Q: What does PBE give for ZrTa3Ge4 (space group Pmm2) (on the lattice of ZrTa3Si4)?
A: The density of states within about 0.2 eV of the Fermi level is 0.479 states/eV per atom.

Task: estimate the r2SCAN result for trigonal MoHfSi2C4 (space group P3m1) (biaxial ε∥ = -2%, (0001) plane).
Answer: volume 12.0 Å³ per atom